Simulation summary

Compound; Space group; Case; Theory; Remark; Result
MgCN2; R-3m; -1% biaxial strain in the (11-20) plane; DFT-PBEsol; -; "directional harmonic mean hole mass ⟨1/mh*⟩⁻¹ 1.178 mₑ; energy relative to the unstrained structure 2.129 meV/atom; average in-plane normal stress (+ tensile, − compressive) -2.983 GPa"
BaBiSeS; R3m, no. 160; -; DFT-r2SCAN; doubtful; c-axis lattice parameter 18.82 angstrom
Mn4SSe2Te; Pmm2, no. 25; at 2 GPa; DFT-PBEsol; -; "a-axis length 4.008 angstrom; lattice constant b 8.140 angstrom; c-axis lattice parameter 5.716 angstrom; volumetric mass density 4.785 g/cm3; mean nearest-neighbor separation 2.421 angstrom; average distance from the Mn site to its 4 nearest neighbors 2.481 angstrom"
CsAgAu2Se2; C2/m; +0.8% biaxial strain in the (001) plane; DFT-HSE06; -; "a-axis length 10.39 angstrom; lattice constant b 6.618 angstrom; c-axis lattice parameter 6.109 angstrom; volumetric mass density 6.284 g/cm3; mean nearest-neighbor separation 2.681 angstrom; minimum first-shell coordination distance d_min of Ag 2.526 angstrom"
C7H4Br2S; P21/m, no. 11; -; r²SCAN+rVV10; -; cell volume per atom 13.7 Å3/atom
LaCeCu2Ge2; P-6m2, no. 187; on the lattice of LaCeCu2Si2; DFT-HSE06; -; calculated electronic band gap 0.00 eV
V7Rh; I4/mmm, no. 139; -3% biaxial strain in the (001) plane; LAK; doubtful: the average over energy may be far from the value at the Fermi level itself, and can even change the other way; N(E) within ~0.2 eV of EF 0.814 states/eV per atom
Ti3Ni3Ge2Si; Imm2; -; SevenNet-l3i5 (machine-learned potential); -; formation energy per atom -0.73 eV atom⁻¹
Sn5Hg2Se3Te4; Imm2, no. 44; -; vdW-DF2; doubtful: it includes the strain energy of another functional's geometry; formation energy per atom -0.08 eV atom⁻¹
Hf3NbO8; Cmmm, no. 65; +4.5% uniaxial strain along [010]; DFT-r2SCAN; -; "distance from niobium to the furthest atom in its first coordination sphere 2.195 angstrom; average transverse strain -0.820 %"
NaBi2NbSe6; C2/m, no. 12; -; DFT-HSE06; -; calculated direct band gap 0.651 eV
BaSrMgS2I2; I4mm; -; DFT-r2SCAN; -; cell volume per atom 30.9 Å3/atom
AsTe; Cmcm, no. 63; -; SevenNet-l3i5 (machine-learned potential); doubtful: it includes the strain energy of another functional's geometry; formation energy per atom 0.16 eV atom⁻¹
Na4CdAs2; R-3m, no. 166; -; DFT-PBEsol; -; cell volume per atom 28.0 Å3/atom
CrCo7; P4/mmm, no. 123; -3% biaxial strain in the (001) plane; MACE-MPA-0 (machine-learned potential); -; cell volume per atom 10.6 Å3/atom
Cd4S2SeTe; P3m1, no. 156; -; MACE-MPA-0 (machine-learned potential); -; lowest Γ-point phonon frequency excluding acoustic modes (imaginary reported as negative) 26.89 1/cm